Simulation summary

compound & space group & system & method & remark & result \\
\hline
SnCaTeO$_6$ & #149 & uniaxial [1-100] strain of +1% & MACE-MPA-0 (machine-learned potential) & - & volume 14.1 Å³ per atom \\
Rb$_2$SBr$_4$ & #139 & sheared by +4.5% between the [100] and [001] axes & PBEsol & doubtful & electron effective mass 0.64 electron masses \\